DFT results

crystal; symmetry; system; method; remark; electron affinity χ [eV]; measured
PbFCl-type NdSeF(100) surface; -; 6.0 Å thick layer; DFT (PBEsol); -; 4.80; -
BaCdAsF; P4/nmm; (100) surface, 6.6 Å film; WC; -; 2.67; -
Tl2MnCl2Br4; I4/mmm; (101) surface, 5.7 Å film; r2SCAN meta-GGA; -; 5.91; -
PtGeTe; Pca21; (010) surface, 12.6 Å film; HISS; -; 5.08; -
Mo3 S2 Se4; No. 8; freestanding sheet, 2 layers thick; r2SCAN+D3(BJ); doubtful; 3.88; -
F2 H3 K5(010) surface; No. 12; 7.7 Å thick layer; DFT (PBEsol); -; 0.85; -
As1 Ca1 Cu1(11-20) surface; No. 187; 4.1 Å thick layer; r2SCAN+rVV10; -; 3.13; -
Br2 Cs1 I1(11-20) surface; No. 166; 16.1 Å thick layer; WC; -; 3.99; -
As1 La1 Pt1(110) surface; No. 109; 5.9 Å thick layer; HSE06 hybrid DFT; -; 3.21; -
ordered Sn0.2Ge0.8S0.6Te0.4(11-20) surface; No. 160; 8.1 Å thick layer; r2SCAN meta-GGA; -; 4.00; -
Ga1 Te1; No. 166; freestanding sheet, 1 ML; HSE06+D3; -; 3.52; -
S8 Se2 Sn4 Ti1; No. 12; freestanding sheet, 1 ML; rev-vdW-DF2; -; 6.00; -
ordered W0.5Mo0.5S1.5Se0.5; No. 8; freestanding sheet, 2 layers thick; DFT-LDA; doubtful; 4.97; -
O5 Sr2 Zn3; -; slab cut parallel to the (010) plane, film thickness ~8 Å, plane indexed on the ordered lattice; sX-LDA; -; 2.64; -
h-BN; -; freestanding sheet, 3 layers thick; r2SCAN+rVV10; -; 1.17; BN (cubic, F-43m): electron affinity -0.3 eV
Be1 C1 N2(100) surface; No. 119; 5.9 Å thick layer; HSE06 hybrid DFT; -; 1.30; -
Al1 Ga1 S4 Sr1(100) surface; No. 125; 11.0 Å thick layer; HSE12s+SOC; -; 3.18; -
Cs4RhO4; C2/m; (010) surface, 6.6 Å film; HISS; -; 0.51; -
Cu1 La1 S2(11-20) surface; No. 156; 6.1 Å thick layer; DFT (PBEsol); -; 2.80; -
Au2 Se4 Si1 Sr1(100) surface; No. 23; 16.4 Å thick layer; DFT (PBEsol); -; 3.96; -
Ga1 H2 K1(001) surface; No. 63; 18.0 Å thick layer; r2SCAN+D3(BJ)-ATM+SOC; -; 2.69; -
ferruccite (NaBF4); -; (100)-oriented surface, 6.8 Å thick layer; HSE06@PBE; -; 1.12; -
Be2Zn3Se5; R3m; (11-20) surface, 3.8 Å film; HSE06 hybrid DFT; -; 2.79; -
Na2UO4; Pbam; (100) surface, 5.7 Å film; r2SCAN+D3(BJ); -; 3.45; -
Au1 Bi1 O2; -; slab cut parallel to the (001) plane, film thickness ~12 Å, plane indexed on the ordered lattice; HISS; -; 2.96; -
Cs1 N1 O3 Os1(010) surface; No. 62; 10.9 Å thick layer; HISS+SOC; -; 3.69; -
Bi1 O4 V1(100) surface; No. 5; 6.3 Å thick layer; r2SCAN meta-GGA; -; 4.66; -
Y2Se3; Fddd; (001) surface, 18.1 Å film; DFT-LDA; -; 4.03; -
Li2 Se2 Sr1(11-20) surface; No. 164; 12.9 Å thick layer; DFT-LDA; -; 2.41; -
Bi5 S2 Sb1 Te7; No. 8; freestanding sheet, 1 ML; r2SCAN+D3(BJ); -; 4.45; -
ordered InP0.5As0.5(110) surface; No. 31; 8.2 Å thick layer; DFT (PBEsol); -; 4.11; -
B1 O3 Sb1; -; freestanding sheet; DFT-LDA; -; 2.53; -